| Crystal | Case | Functional | Remark | Binding energy of the Pt 4f7/2 photoemission line (zero at the Fermi level, calibrated using one measured line) [eV] | Pt 4f7/2 chemical shift referenced to the substrate's own Pt 4f7/2 line [eV] |
|---|---|---|---|---|---|
| Pt(111) with a quarter monolayer of O adsorbed at fcc hollows in a (2×2) pattern | surface Pt atom (bonded to O and 9 Pt, and to Ru of the adsorbate; 1.1 Å below the adsorbate-free surface's top heavy atom) beside the adsorbed product of the step Ru(dmbd)(CO)3 → C9H9O3Ru* + H* (Ru(dmbd)(CO)3 dissociates at a C-H bond of one of the diene's methyls; dmbd = 2,3-dimethylbutadiene), areal coverage of 0.94 per square nanometer | PBEsol ΔSCF on r2SCAN+rVV10 geometries | its lab check passed, but had no case like this; the program warned about the relaxation's electronic state; the product may have lower forms | 71.38 | 0.32 |